Simulation summary

When Zn(C2H5)2 adsorbed on the (0001) face of ruthenium with an existing adlayer of 2.5 acac/nm² (1.59 nm² cell, acac: acetylacetonate) is calculated with r²SCAN+rVV10//rev-vdW-DF2 (remark: the same calculation in rev-vdW-DF2 missed its lab check on clean surfaces; an adsorbed state may be short-lived; only a state on top of the layer, and a chemisorbed one may have been missed), the binding energy to the surface (negative if bound) is -0.58 eV.

When NH3 on Me-amd-precovered Rh(111) (2.5 Me-amd/nm²) (1.57 nm² cell, Me-amd: N,N'-dimethylacetamidinate) is calculated with rev-vdW-DF2 (remark: this method missed its lab check on clean surfaces), the binding energy to the surface (negative if bound) is -0.84 eV.

When trisilylamine adsorbed on hydroxylated bixbyite In2O3(111), with 3.4 bridging OH per nm² (adsorbed as the whole molecule, 0.56 per square nanometre) is calculated with HSE06-D3//r²SCAN+rVV10 (remark: not checked against measurements; at best metastable, as a reacted form is lower in r2SCAN+rVV10; a bond of the surface opens), the ΔE_ads (negative means binding) is -1.77 eV.

When Ni(CO)4 adsorbed on the N(CH3)2-precovered (2.6 nm⁻²), Ni/Si-terminated NiSi(111) surface (supercell area of 1.16 nm²) is calculated with optB88-vdW//rev-vdW-DF2 (remark: the same calculation in rev-vdW-DF2 missed its lab check on clean surfaces), the binding energy to the surface (negative if bound) is -0.48 eV.

When SiH2I2 adsorbed on Si-terminated MnP-type RhSi(011) (axes b < a < c) precovered with 4.4 PF3 per nm² (1.58 nm² cell) is calculated with optB88-vdW//rev-vdW-DF2 (remark: the same calculation in rev-vdW-DF2 missed its lab check on clean surfaces), the binding energy to the surface (negative if bound) is -0.53 eV.

We ran RPBE-D3//r²SCAN+rVV10 on B2H6 on C-type (bixbyite) Y2O3(111) after fluorination to 3.1 bridging F per square nanometre (adsorbed as the whole molecule, 0.52 per square nanometre) (remark: not checked against measurements; at best metastable, as a reacted form is lower in r2SCAN+rVV10) and found that its ΔE_ads (negative means binding) is -0.50 eV.

We ran r²SCAN+rVV10//rev-vdW-DF2 on RuF4 on the Al/Ru-terminated (110) surface of RuAl (remark: the same calculation in rev-vdW-DF2 missed its lab check; the energy of spin polarization is rev-vdW-DF2's; some starts fell apart, so it may be short-lived; the slab's lower magnetic state isn't used) and found that its binding energy to the surface (negative if bound) is -5.11 eV and its ΔEf (vs. Ru(s), HF(g), H2(g)) is -1.54 eV.

When Sn(NMe2)4 adsorbed on α-cristobalite SiO2(101) with 4.9 F per nm² (adsorbed as the whole molecule, 0.61 per square nanometre) is calculated with rev-vdW-DF2//r²SCAN+rVV10 (remark: not checked against measurements), the ΔE_ads (negative means binding) is -0.67 eV.

When InMe3 adsorbed on bare zinc-blende ZnS(110) (adsorbed as the whole molecule, 0.82 per square nanometre) is calculated with rev-vdW-DF2//r²SCAN+rVV10 (remark: the same calculation in r2SCAN+rVV10 missed its lab check), the ΔE_ads (negative means binding) is -0.87 eV.

We ran RPBE-D3//r²SCAN+rVV10 on SF6 adsorbed on bare Si0.5Ge0.5(100), with buckled dimers (p(2×2)) (coverage 0.82 per nm², intact) (remark: the same calculation in r2SCAN+rVV10 missed its lab check; one random arrangement of the alloy; at best metastable, as a reacted form is lower in r2SCAN+rVV10) and found that its ΔE_ads (negative means binding) is -0.21 eV.

We ran rev-vdW-DF2 on chd adsorbed on Ir(111) precovered with 1.9 hfac per nm² (1.61 nm² cell, chd: 1,3-cyclohexadiene, hfac: hexafluoroacetylacetonate) (remark: this method missed its lab check on clean surfaces) and found that its binding energy to the surface (negative if bound) is -2.50 eV.

When AlMe2(OiPr) adsorbed on bare GaAs(110) (coverage 0.74 per nm², intact) is calculated with HSE06-D3//r²SCAN+rVV10 (remark: the same calculation in r2SCAN+rVV10 missed its lab check; counts from the monomer, though the vapour can be largely dimers), the ΔE_ads (negative means binding) is -1.97 eV.

When SiH4 adsorbed on Si-terminated tetragonal WSi2(112) precovered with 6.4 Br per nm² (1.24 nm² cell) is calculated with optB88-vdW//rev-vdW-DF2 (remark: the same calculation in rev-vdW-DF2 missed its lab check on clean surfaces; the surface itself rearranges; the layer has a lower arrangement that the search missed), the binding energy to the surface (negative if bound) is -0.30 eV and the ΔΔE_ads vs. clean surface (positive = weaker binding) is -0.02 eV.

We ran RPBE-D3//r²SCAN+rVV10 on CoCp2 adsorbed on amorphous HfO2 with 6.7 F per nm² (adsorbed as the whole molecule, 0.84 per square nanometre) (remark: not checked against measurements; one small patch, and a learned potential made the glass; the surface is metastable, as it has a lower form) and found that its ΔE_ads (negative means binding) is -0.99 eV.

When pyridine adsorbed on hydroxylated tetragonal SrTiO3(001), SrO-ended, with 3.3 OH that bridge two Sr and 3.3 lattice OH per nm² (adsorbed as the whole molecule, 0.83 per square nanometre) is calculated with rev-vdW-DF2//r²SCAN+rVV10 (remark: not checked against measurements; the real surface's reconstruction is left out; the surface is metastable, as it has a lower form), the ΔE_ads (negative means binding) is -0.69 eV.

When H2O adsorbed on the AlCl-precovered (3.0 nm⁻²), Al/Rh-terminated RhAl(110) surface (supercell area of 1.01 nm²) is calculated with r²SCAN+rVV10//rev-vdW-DF2 (remark: the same calculation in rev-vdW-DF2 missed its lab check on clean surfaces; the search may have missed a lower arrangement of the layer), the binding energy to the surface (negative if bound) is -0.82 eV and the ΔΔE_ads vs. clean surface (positive = weaker binding) is -0.22 eV.

We ran RPBE-D3//r²SCAN+rVV10 on acetic acid adsorbed on Si(111), with one F on each top Si atom (adsorbed as the whole molecule, 0.87 per square nanometre) (remark: not checked against measurements; an idealized termination) and found that its ΔE_ads (negative means binding) is -0.32 eV.

When SiH3N(CH3)2 on Si-terminated CoSi2(111) with 3.4 acac nm⁻² preadsorbed (1.49 nm² cell, acac: acetylacetonate) is calculated with optB88-vdW//rev-vdW-DF2 (remark: the same calculation in rev-vdW-DF2 missed its lab check on clean surfaces; the surface itself rearranges; the layer rearranges into a lower form than its reference; an adsorbed state may be short-lived; it may split as it lands; the layer has a lower arrangement that the search missed), the binding energy to the surface (negative if bound) is -0.46 eV.

We ran rev-vdW-DF2 on adsorbed AlClF2 on Al-terminated Ni2Al3(10-11) (remark: this method missed its lab check) and found that its binding energy to the surface (negative if bound) is -2.58 eV and its formation energy referenced to solid Al and gas-phase HCl, HF and H2 is -6.07 eV.

We ran optB88-vdW//rev-vdW-DF2 on CO2 adsorbed on the ZrAl3(110) surface, D0₂₃ structure, Al-terminated (remark: the same calculation in rev-vdW-DF2 missed its lab check) and found that its binding energy to the surface (negative if bound) is -1.07 eV and its formation energy referenced to gas-phase H2O, CH4 and H2 is 0.80 eV.

When Si3H8 adsorbed on the N(CH3)2-precovered Si-terminated NbSi2(10-12) surface (3.9 N(CH3)2/nm²) (supercell area of 1.53 nm²) is calculated with rev-vdW-DF2 (remark: this method missed its lab check on clean surfaces; an adsorbed state may be short-lived; it may split as it lands), the binding energy to the surface (negative if bound) is -0.43 eV.

We ran ωB97M-V//r²SCAN+rVV10 on CO2 adsorbed on GaN(0001), with NH2 on three in four of the top Ga atoms and NH3 on the rest (coverage 0.95 per nm², intact) (remark: not checked against measurements; the slab has an unscreened polarization field; at best metastable, as a reacted form is lower in r2SCAN+rVV10) and found that its ΔE_ads (negative means binding) is -0.23 eV.

When atomic I adsorbed on Si-terminated tetragonal MoSi2(112) precovered with 14.5 O per nm² (1.24 nm² cell) is calculated with rev-vdW-DF2 (remark: this method missed its lab check on clean surfaces; the surface itself rearranges; the layer rearranges into a lower form than its reference; the layer has a lower arrangement that the search missed; may include a further rebuilding of the surface), the binding energy to the surface (negative if bound) is -3.61 eV and the ΔΔE_ads vs. clean surface (positive = weaker binding) is -0.89 eV.

We ran optB88-vdW//rev-vdW-DF2 on CHCCHCCF2 adsorbed on θ-CuAl2(101) (Al/Cu-terminated) (remark: the same calculation in rev-vdW-DF2 missed its lab check) and found that its binding energy to the surface (negative if bound) is -3.18 eV and its formation energy referenced to gas-phase CH4, HF and H2 is 7.86 eV.